DFT results

Crystal  Symmetry  Case  Functional  Result
4H-SiC  -  complex formed by a substitutional vanadium impurity at the Si site and a substitutional Ga impurity at the Si site, 4H polytype, charge 0, on the Si site with 4 C at 1.89 to 1.90 Å and the Si site with 4 C at 1.88 to 1.89 Å, atom: V with 4 C at 1.87 to 1.94 Å, part of the defect  r²SCAN  Bader charge of V (ground state) 1.65 e
niobium silicide (NbSi₂)  P6₂22  vacancy-mediated vanadium diffusion, on Nb's site, paired with a vacancy of Nb  r²SCAN  Bader charge of V (at the transition state) 0.90 e; magnetic moment of V (at the transition state) 0.01 μB; relaxation volume (at the transition state) -2.1 Å³; shortest V-Si distance (at the transition state) 2.40 Å
NbAl3  I4/mmm  V migration by the vacancy mechanism, on Al's site, paired with a vacancy of Al  r²SCAN  Bader charge of V (in the lowest state) 0.40 e; magnetic moment of V (in the lowest state) 0 μB; relaxation volume (in the lowest state) -3.2 Å³; shortest V-Nb distance (in the lowest state) 2.68 Å; shortest V-Al distance (in the lowest state) 2.79 Å
molybdenum nitride (Mo₂N)  I4₁/amd  vanadium at an interstitial site  r²SCAN  Bader charge of V 0.80 e; magnetic moment of V 0 μB; relaxation volume 17.7 Å³; shortest V-N distance 1.97 Å; shortest V-Mo distance 2.12 Å